Relaxed structures from a DFT study of a single Co adatom on Al(111) with Pt in a quarter of its top layer

They can include metastable forms and reference structures, such as a clean host or a free molecule. Learned potentials proposed many of the starting structures, and made any amorphous part.

A clean slab (Al60Pt4), relaxed in r2SCAN+rVV10 with the first 32 atoms held:
64
Lattice="11.284 0 0 5.642 9.7722 0 0 0 22.4" pbc="T T F"
Al 1.411 0.814 2
Al 4.232 0.814 2
Al 7.053 0.814 2
Al 9.874 0.814 2
Al 2.821 3.257 2
Al 5.642 3.257 2
Al 8.463 3.257 2
Al 11.284 3.257 2
Al 4.232 5.701 2
Al 7.053 5.701 2
Al 9.874 5.701 2
Al 12.695 5.701 2
Al 5.642 8.144 2
Al 8.463 8.144 2
Al 11.284 8.144 2
Al 14.105 8.144 2
Al 2.821 1.629 4.303
Al 5.642 1.629 4.303
Al 8.463 1.629 4.303
Al 11.284 1.629 4.303
Al 4.232 4.072 4.303
Al 7.053 4.072 4.303
Al 9.874 4.072 4.303
Al 12.695 4.072 4.303
Al 5.642 6.515 4.303
Al 8.463 6.515 4.303
Al 11.284 6.515 4.303
Al 14.105 6.515 4.303
Al 7.053 8.958 4.303
Al 9.874 8.958 4.303
Al 12.695 8.958 4.303
Al 15.515 8.958 4.303
Al 4.231 2.443 6.501
Al 9.873 2.443 6.501
Al 7.053 7.329 6.501
Al 12.695 7.329 6.501
Al 7.053 2.455 6.567
Al 12.695 2.455 6.567
Al 5.652 4.88 6.567
Al 8.453 4.88 6.567
Al 11.294 4.88 6.567
Al 14.095 4.88 6.567
Al 9.874 7.341 6.567
Al 15.516 7.341 6.567
Al 8.473 9.766 6.567
Al 11.274 9.766 6.567
Al 14.115 9.766 6.567
Al 16.916 9.766 6.567
Pt 1.411 0.814 8.572
Pt 7.053 0.814 8.572
Pt 4.232 5.701 8.572
Pt 9.874 5.701 8.572
Al 4.232 0.832 8.829
Al 9.873 0.832 8.829
Al 2.836 3.249 8.829
Al 5.627 3.249 8.829
Al 8.478 3.249 8.829
Al 11.269 3.249 8.829
Al 7.053 5.718 8.829
Al 12.695 5.718 8.829
Al 5.657 8.135 8.829
Al 8.448 8.135 8.829
Al 11.299 8.135 8.829
Al 14.09 8.135 8.829

A clean slab (Al60Pt4), relaxed in PBEsol with the first 32 atoms held:
64
Lattice="11.3542 0 0 5.6771 9.833 0 0 0 22.5393" pbc="T T F"
Al 1.419 0.819 2.012
Al 4.258 0.819 2.012
Al 7.096 0.819 2.012
Al 9.935 0.819 2.012
Al 2.839 3.278 2.012
Al 5.677 3.278 2.012
Al 8.516 3.278 2.012
Al 11.354 3.278 2.012
Al 4.258 5.736 2.012
Al 7.096 5.736 2.012
Al 9.935 5.736 2.012
Al 12.774 5.736 2.012
Al 5.677 8.194 2.012
Al 8.516 8.194 2.012
Al 11.354 8.194 2.012
Al 14.193 8.194 2.012
Al 2.838 1.639 4.33
Al 5.677 1.639 4.33
Al 8.516 1.639 4.33
Al 11.354 1.639 4.33
Al 4.258 4.097 4.33
Al 7.096 4.097 4.33
Al 9.935 4.097 4.33
Al 12.774 4.097 4.33
Al 5.677 6.555 4.33
Al 8.516 6.555 4.33
Al 11.354 6.555 4.33
Al 14.193 6.555 4.33
Al 7.096 9.014 4.33
Al 9.935 9.014 4.33
Al 12.774 9.014 4.33
Al 15.612 9.014 4.33
Al 4.258 2.458 6.526
Al 9.935 2.458 6.526
Al 7.096 7.375 6.526
Al 12.774 7.375 6.526
Al 7.096 2.472 6.591
Al 12.774 2.472 6.591
Al 5.689 4.91 6.591
Al 8.504 4.91 6.591
Al 11.366 4.91 6.591
Al 14.181 4.91 6.591
Al 9.935 7.389 6.591
Al 15.612 7.389 6.591
Al 8.528 9.826 6.591
Al 11.342 9.826 6.591
Al 14.205 9.826 6.591
Al 17.019 9.826 6.591
Pt 1.419 0.819 8.573
Pt 7.096 0.819 8.573
Pt 4.258 5.736 8.573
Pt 9.935 5.736 8.573
Al 4.258 0.84 8.852
Al 9.935 0.84 8.852
Al 2.857 3.267 8.852
Al 5.659 3.267 8.852
Al 8.534 3.267 8.852
Al 11.336 3.267 8.852
Al 7.096 5.757 8.852
Al 12.774 5.757 8.852
Al 5.695 8.184 8.852
Al 8.498 8.184 8.852
Al 11.372 8.184 8.852
Al 14.175 8.184 8.852

A clean slab (Al60Pt4), relaxed in RPBE with the first 32 atoms held:
64
Lattice="11.4993 0 0 5.7497 9.9587 0 0 0 22.8274" pbc="T T F"
Al 1.437 0.83 2.038
Al 4.312 0.83 2.038
Al 7.187 0.83 2.038
Al 10.062 0.83 2.038
Al 2.875 3.32 2.038
Al 5.75 3.32 2.038
Al 8.625 3.32 2.038
Al 11.499 3.32 2.038
Al 4.312 5.809 2.038
Al 7.187 5.809 2.038
Al 10.062 5.809 2.038
Al 12.937 5.809 2.038
Al 5.75 8.299 2.038
Al 8.624 8.299 2.038
Al 11.499 8.299 2.038
Al 14.374 8.299 2.038
Al 2.875 1.66 4.385
Al 5.75 1.66 4.385
Al 8.625 1.66 4.385
Al 11.499 1.66 4.385
Al 4.312 4.149 4.385
Al 7.187 4.149 4.385
Al 10.062 4.149 4.385
Al 12.937 4.149 4.385
Al 5.75 6.639 4.385
Al 8.624 6.639 4.385
Al 11.499 6.639 4.385
Al 14.374 6.639 4.385
Al 7.187 9.129 4.385
Al 10.062 9.129 4.385
Al 12.937 9.129 4.385
Al 15.812 9.129 4.385
Al 4.312 2.49 6.601
Al 10.062 2.49 6.601
Al 7.187 7.469 6.601
Al 12.937 7.469 6.601
Al 7.187 2.505 6.666
Al 12.937 2.505 6.666
Al 5.763 4.972 6.666
Al 8.611 4.972 6.666
Al 11.512 4.972 6.666
Al 14.361 4.972 6.666
Al 10.062 7.484 6.666
Al 15.812 7.484 6.666
Al 8.638 9.951 6.666
Al 11.486 9.951 6.666
Al 14.387 9.951 6.666
Al 17.236 9.951 6.666
Pt 1.437 0.83 8.68
Pt 7.187 0.83 8.68
Pt 4.312 5.809 8.68
Pt 10.062 5.809 8.68
Al 4.312 0.852 8.953
Al 10.062 0.852 8.953
Al 2.894 3.309 8.953
Al 5.731 3.309 8.953
Al 8.643 3.309 8.953
Al 11.48 3.309 8.953
Al 7.187 5.831 8.953
Al 12.937 5.831 8.953
Al 5.769 8.288 8.953
Al 8.606 8.288 8.953
Al 11.518 8.288 8.953
Al 14.355 8.288 8.953
